formula, system, method, remark, result
Cl-covered Ge(110), "reaction P(SiH3)3(g) + Cl* → P(SiH3)2* + SiH3Cl(g) (exchange with a surface group; the two bonds swap partners) at a surface Ge atom, 1.36 nm² cell", ωB97M-V//r²SCAN+rVV10 with a CCSD(T) cluster correction, not checked against measurements; includes a rearrangement after desorption; includes the strain of a crowded layer, desorption energy of the volatile product -1.80 eV
gaseous (cyclopentadienyl)tris(dimethylamido)zirconium (ZrCp(NMe2)3), "N atom (bonded to 2 C and Zr; one of 3 alike), isolated molecule", r²SCAN on r²SCAN+rVV10 geometries, -, net Bader charge of the nitrogen atom in the ground state -1.31 e; Bader charge of N with the core hole (hole charge included) -1.21 e; peak-to-peak variation of the initial-state nitrogen 1s shift among like atoms 0.34 eV
"InGaZnO4 (amorphous, low density, 5.53 g/cm³)", "O atom (bonded to 2 In and 1 Ga at 1.83 to 2.11 Å), undefected host, quenched structure no. 2", HSE06 on r²SCAN geometries, such values missed their lab check; a learned potential made the glass, ¹⁷O QCC (C_Q) 5.75 MHz
beta-Ga2O3, "titanium interstitial (Ti_i), in the energetically most favorable arrangement on its migration route", r2SCAN meta-GGA, a rival form or path lies close; not checked against measurements, "lowest principal elastic dipole moment at charge +4 and EF = Ev (positive sign: defect expands the lattice) 1.5 eV; second-largest principal value of the elastic dipole tensor Pij at q = +4 with the Fermi level at the valence band edge (positive sign for expansion) 18.3 eV; highest elastic dipole principal value for the defect with charge +4, Fermi level at the top of the valence band (expansion positive) 28.9 eV"
Pbcn HfO2 (111) slab in vacuum (2 cation layers), "indices based on a 4.9 × 5.7 × 5.2 Å unit cell, bare surfaces", r²SCAN+rVV10, not checked against measurements, bond length averaged over cation layer 1 as counted from each of the two surfaces 2.042 Å
an isolated pair of neutral Y and Cd atoms, lowest electronic state found, scalar-relativistic r²SCAN, -, energy of the highest occupied orbital at an internuclear distance of 0.3 Å -4.33 eV; energy of the highest occupied orbital at an internuclear distance of 0.35 Å -4.49 eV; energy of the highest occupied orbital at an internuclear distance of 0.4 Å -3.20 eV; energy of the highest occupied orbital at an internuclear distance of 0.45 Å -3.99 eV; energy of the highest occupied orbital at an internuclear distance of 0.5 Å -3.67 eV; energy of the highest occupied orbital at an internuclear distance of 0.6 Å -3.30 eV
the reactant complex of the gas-phase reaction Hf(CH3O)(MeCp)2(CH3) + Si(OH)(NH2)3 → Hf(OSi(NH2)3)(CH3O)(MeCp)(CH3) + MeCpH, singlet; second reactant: a molecular model of a silanol on nitride; surface modeled: silicon nitride; MeCpH: 1-methylcyclopentadiene, ωB97M-V//ωB97X-D3(BJ), not checked against measurements, enthalpy change from the free reactants at 298 K -36.5 kJ/mol
an isolated pair of neutral Fe and Sr atoms, "lowest electronic state found, relative to the separate atoms", scalar-relativistic CCSD(T), "not checked against measurements; less sure, as one determinant describes the pair poorly", E_int at R = 0.6 Å 908.0 eV; E_int at R = 0.7 Å 530.8 eV; E_int at R = 1.6 Å 7.032 eV; E_int at R = 1.8 Å 3.496 eV; E_int at R = 2 Å 2.239 eV